Q: What does r2SCAN give for Rh substituting for Hf (RhHf) in monoclinic hafnium(IV) oxide?
A: The rhodium Bader net charge at a total defect charge of -5 is -0.19 e.